DFT results

crystal, symmetry, case, method, remark, result
tetragonal titanium oxide (Ti₄O₅), I4/m, "H_{O} (4-fold site), substitution level 1/20", PBEsol+DMFT, -, largest lasting moment of a d shell in the paramagnet 0.426 μB; largest instantaneous moment of a d shell 1.505 μB
tetragonal intermetallic MnCoPd₃Ni₃, P4mm, -, PBEsol+DMFT, -, largest lasting moment of a d shell in the paramagnet 3.768 μB; largest instantaneous moment of a d shell 3.895 μB
cubic CsRbCdNiF₆, F4̄3m, -, PBEsol+DMFT, not the ground state, largest lasting moment of a d shell in the paramagnet 1.936 μB; largest instantaneous moment of a d shell 1.952 μB
Ni3PtO8, P-3m1, -, PBEsol+DMFT, -, largest lasting moment of a d shell in the paramagnet 0.000 μB; largest instantaneous moment of a d shell 1.206 μB
CrMn2C, Cmcm, "(110) surface, 7.6 Å film", PBEsol+DMFT, -, largest lasting moment of a d shell in the paramagnet 3.507 μB; largest instantaneous moment of a d shell 3.677 μB
manganese aluminum silicide (Mn₂AlSi), -, "(100) film, about 8 Å thick, orientation given in the ordered crystal's axes, with indium in place of the outermost aluminum", PBEsol+DMFT, -, largest lasting moment of a d shell in the paramagnet 2.719 μB; largest instantaneous moment of a d shell 3.049 μB
Heusler TaCo₂Al, -, "Ir_{Co}, substitution level 1/16", PBEsol+DMFT, -, largest lasting moment of a d shell in the paramagnet 0.630 μB; largest instantaneous moment of a d shell 1.478 μB
rhombohedral V₂O₃, -, -, PBEsol+DMFT, -, largest lasting moment of a d shell in the paramagnet 1.627 μB; largest instantaneous moment of a d shell 2.060 μB
tetragonal rubidium manganese selenide (RbMnSe₂), I4̄m2, "neutral v_{Mn}, 36-atom host supercell", PBEsol+DMFT, -, largest lasting moment of a d shell in the paramagnet 4.220 μB; largest instantaneous moment of a d shell 4.299 μB
rhombohedral scandium vanadium chromium oxide (ScVCr₂O₆), R3, -, PBEsol+DMFT, -, largest lasting moment of a d shell in the paramagnet 2.893 μB; largest instantaneous moment of a d shell 3.036 μB
half-Heusler ErNiSb(110) surface, -, 8.8 Å slab, PBEsol+DMFT, -, largest lasting moment of a d shell in the paramagnet 0.043 μB; largest instantaneous moment of a d shell 0.958 μB
MnCo4Ga3, R-3m, "neutral Mn vacancy, 32-atom cell", PBEsol+DMFT, -, largest lasting moment of a d shell in the paramagnet 3.381 μB; largest instantaneous moment of a d shell 3.574 μB
TaMn2Si, Fm-3m, "Zn substituting for Si, 1 in 8", PBEsol+DMFT, -, largest lasting moment of a d shell in the paramagnet 0.529 μB; largest instantaneous moment of a d shell 1.900 μB
W3VS4Se4, P3m1, "neutral S vacancy (site 2 of 4), 36-atom cell", PBEsol+DMFT, -, largest lasting moment of a d shell in the paramagnet 0.737 μB; largest instantaneous moment of a d shell 1.909 μB
tetragonal NbGeAs, P4/nmm, -, PBEsol+DMFT, -, largest lasting moment of a d shell in the paramagnet 0.049 μB; largest instantaneous moment of a d shell 1.710 μB
tetragonal Ni₆SiS₂(100) surface, I4mm, 3.5 Å slab, PBEsol+DMFT, -, largest lasting moment of a d shell in the paramagnet 0.479 μB; largest instantaneous moment of a d shell 1.029 μB; mass enhancement of the quasiparticles 1.823